Simulation summary

Crystal & Symmetry & Case & Functional & Mean atomic volume [A^3/atom] \\
\hline
La2Ni4CuSi3 & P-4m2 & -1.5% biaxial strain parallel to (110) & MS1 & 15.8 \\
AgGaSe2O8 & C2/m & [001] axis strained uniaxially by +1.2% & PBEsol & 13.6 \\